Within OFR2, PdSnS2Te in C2/m is found to have a computed band gap of 0.87 eV.